compound; case; method; d_min(N_ads-W_surf) [Å]; largest change in N–H bond distance upon adsorption [Å]
NH3 adsorbed on bare W(110); coverage 0.88 per nm², intact; r2SCAN+rVV10; 2.27; 0.004